Simulation summary

formula	symmetry	case	theory	remark	result
ErFe₂B₂	I4/mmm	-	GGA-PBEsol	-	density 8.71 g/cm³; states at Fermi level 0.58 per eV per atom
NaNi₃O₆	C2/m	-	r²SCAN	the magnetic order is undecided	largest atomic moment 0.81 μB; magnetisation 0.00 T; lead of parallel spins over the best other order -1 meV per magnetic atom
PbPdO4	P2/c	-	r2SCAN+rVV10	-	net moment 0.0 μB per atom
Si: silicon with 1 C, 2 O and 1 H added, and 1 Si removed, structure 3b3952	-	-	r²SCAN	-	energy from the start -1.97 eV
AcCo	Cmcm	(010) slab, no spin	GGA-PBE	-	surface energy 0.3 J/m²
Pb₂OS	P4/nmm	(001) slab	DD-RSH-CAM, with the vacuum from r2SCAN+rVV10	-	ionisation energy by DD-RSH-CAM 4.76 eV; electron affinity by DD-RSH-CAM 2.59 eV
NaLi₂BiCl₆	R3̄	-	r2SCAN+rVV10	-	density 3.18 g/cm³; energy above competing phases 29 meV/atom; cohesive energy 3.22 eV/atom
Si(111) surface functionalized with an equimolar mixed monolayer of H, OH and SH	-	-	GGA-PBEsol	counted from the hydrogen-terminated face	added surface stress 0.277 N/m
trirutile Al₂TeO₆	-	-	r²SCAN	-	electronic permittivity by r2SCAN 3.54
Cs₂W₃P₃	P6̄m2	(101̄0) slab, another cut	GGA-PBE	-	surface energy 0.3 J/m²
YRhSi	Pnma	(101) slab	r²SCAN	-	work function 2.9 eV
calcium in Ga₂₅In₁₁N₃₆ of thickness 20 nm	-	-	VASP (PBE)	-	level above the valence edge 0.1708 eV; log10 of the SRH lifetime -5.09 s
HfO₂ containing four-coordinated fluorine next to strontium at a relative chemical potential Δμ(O) of −1 eV	-	-	VASP (HSE06 single points, Freysoldt)	-	optical depth of the first electron 0.000 eV
LiSbF6	R-3	-	HSE	-	calculated band gap 7.8 eV
AcNiGe₂	Cmcm	-	r²SCAN	-	density 8.64 g/cm³; energy above competing phases -44 meV/atom; cohesive energy 4.71 eV/atom; states at Fermi level 0.46 per eV per atom
Pd2Ag3Au4	C2/m	-	r2SCAN+rVV10	-	volume 17 Å³ per atom